Computed values

Task: estimate the r²SCAN result for the (010) facet of LiLa2SbO6 [P21/c] (d_slab = 5.7 Å).
Answer: E_vac − E_CBM 2.80 eV

Q: What does HSE give for the (110) facet of Ti2VSn [P4/mmm] (d_slab = 11.7 Å)?
A: The mean density of states in a window of roughly ±0.2 eV centred on E_F is 0.699 states/eV per atom.

Task: estimate the r2SCAN0 result for Pb3SnS4 [Pmn21].
Answer: calculated widest DOS gap near the Fermi level E_F 1.647 eV and calculated HOMO-LUMO gap 1.647 eV

Q: What does GGA-PBEsol give for the point defect Sn_In (site 3 of 3) in In5Ga2Sb7 [F222] (1 in every 15 substituted)?
A: The mean density of states in a window of roughly ±0.4 eV centred on E_F is 0.429 states/eV per atom.

Task: estimate the PET-OMAD-S (machine-learned potential) result for the neutral point defect In_Te in Pd7InBi2Te2 [I4/mmm] (24-atom supercell, elemental reference states).
Answer: formation enthalpy -0.04 eV

Task: estimate the HSE result for the neutral point defect O_i in MoIr2Al8 [Immm] (44-atom supercell, elemental reference states) (remark: doubtful: it includes the strain energy of another functional's geometry).
Answer: formation enthalpy -2.85 eV

Q: What does GGA-PBEsol give for Sc3MnS4 [Pm-3m]?
A: The average volume per atom is 16.9 Å^3/atom.

Q: What does r2SCAN+rVV10 give for the point defect Cd_Cu in Au3Cu [Pm-3m] (1 in every 8 substituted)?
A: The mean density of states in a window of roughly ±0.4 eV centred on E_F is 0.286 states/eV per atom.